DFT results

With vdW-DF2, we obtain for orthorhombic CdCa3O4 [Pmmm] a harmonic average of the effective mass of holes over crystal directions of 1.194 mₑ.
Calculations on tetragonal Ru6NbTi [P4/mmm] with DFT (PBEsol) yield a DOS near EF (about ±0.2 eV) of 1.208 states/eV per atom, a G_Hill of 130.2 GPa, a Hill Young's modulus EH of 339.1 GPa, an elastic stiffness coefficient c11 of 408.5 GPa, an elastic stiffness coefficient c12 of 218.5 GPa and an elastic stiffness coefficient c13 of 230.5 GPa.
Calculations on orthorhombic Mo2NbSi6 [C222] ((001) plane strained biaxially by -1%) with DFT (PBEsol) yield a theoretical bandgap of 0.00 eV.
With DFT (LDA), we obtain for orthorhombic Mo2Ta [Cmmm] a DOS near EF (about ±0.2 eV) of 0.507 states/eV per atom.
With DFT (r2SCAN), we obtain for tetragonal AgAuCaGe2 [I-4m2] a ΔHf of -0.40 eV/atom.
Calculations on rhombohedral Zn3Mg2S4Te [R3m] with PET-OMAD-S (machine-learned potential) (remark: without LO-TO splitting) yield a highest optical phonon frequency at Γ of 384 cm^-1.
With hybrid DFT (HSE06), we obtain for monoclinic GePtS3Se [C2/m] (remark: doubtful: it includes the strain energy of another functional's geometry) a ΔHf of -0.38 eV/atom.
Calculations on orthorhombic Co4Zr3Ge4 [Immm] ((001) plane strained biaxially by -2.4%) with DFT (PBEsol) yield a theoretical bandgap of 0.00 eV.